DFT results

Task: estimate the harmonic transition-state theory on optB88-vdW//rev-vdW-DF2 result for the reaction Cu(iPr-amd)* → Cu(CH3CH(CH3)NC(CH2)NCH(CH3)CH3)* + H* on Al/Cu-terminated η2-CuAl(001) (axes b < c < a) (iPr-amd: N,N'-diisopropylacetamidinate) (remark: the same calculation in rev-vdW-DF2 missed its lab check on barriers).
Answer: log10 of the forward rate constant in s⁻¹ (200 °C) 1.6, log10 of the forward rate constant in s⁻¹ (300 °C) 3.6, log10 of the forward rate constant in s⁻¹ (400 °C) 4.9, log10 of the backward rate constant in s⁻¹ (300 °C, per site at unit coverages) 3.3 and log10 of the reaction probability per collision from the gas (300 °C) 0.0

Q: What does harmonic transition-state theory on optB88-vdW//rev-vdW-DF2 give for the bond scission of adsorbed CHCCHO that gives CHCCH* and O* on rhodium (100) (remark: the same calculation in rev-vdW-DF2 missed its lab check on barriers)?
A: The log10 of the forward rate constant in s⁻¹ (200 °C) is 1.7, the log10 of the forward rate constant in s⁻¹ (300 °C) is 3.7, the log10 of the forward rate constant in s⁻¹ (400 °C) is 5.1, the log10 of the backward rate constant in s⁻¹ (300 °C, per site at unit coverages) is 4.1 and the log10 of the reaction probability per collision from the gas (300 °C) is 0.0.